First-principles data

[MPB, on r2SCAN with the gap of HSE06] In2(CN2)3 in R-3c: minimum center-to-center spacing of two waveguides at a wavelength of 1310 nm = 1708 nm
[MPB, on r2SCAN with the gap of HSE06] SiTe₂ in I-42d: minimum center-to-center spacing of two waveguides at a wavelength of 1310 nm = 982 nm
[MPB, on r2SCAN with the gap of HSE06] CuInMg₂Se₄ in Cm: minimum center-to-center spacing of two waveguides at a wavelength of 1310 nm = 1250 nm
[MPB, on r2SCAN with the gap of HSE06] AgAlTeS in I212121: minimum center-to-center spacing of two waveguides at a wavelength of 1310 nm = 1361 nm
[MPB, on r2SCAN+rVV10 with the gap of HSE06] Mg2Ga2Se2S3 in P-3m1: minimum center-to-center spacing of two waveguides at a wavelength of 1310 nm = 1482 nm
[MPB, on r2SCAN with the gap of HSE06] Cu₂In₂MgS₅ in Cm: minimum center-to-center spacing of two waveguides at a wavelength of 1310 nm = 1304 nm
[MPB, on r2SCAN+rVV10 with the gap of HSE06] LaS₂Tl in R-3m: minimum center-to-center spacing of two waveguides at a wavelength of 1310 nm = 1352 nm
[MPB, on r2SCAN] As₂GeK₂ in Ibam, gap: own, wavelength: 1310, height: 262: minimum center-to-center spacing of two waveguides at a wavelength of 1310 nm = 1104 nm
[MPB, on r2SCAN with the gap of HSE06] AgInSTe in I2₁2₁2₁: minimum center-to-center spacing of two waveguides at a wavelength of 1310 nm = 1136 nm
[MPB, on r2SCAN with the gap of HSE06] AcAgSe₂ in P2₁/c: minimum center-to-center spacing of two waveguides at a wavelength of 1310 nm = 1178 nm
[MPB, on r2SCAN with the gap of HSE06] As₂CaMg₂ in P-3m1: minimum center-to-center spacing of two waveguides at a wavelength of 1310 nm = 1121 nm
[MPB, on r2SCAN with the gap of HSE06] cubic BAs in F-43m: minimum center-to-center spacing of two waveguides at a wavelength of 1310 nm = 1087 nm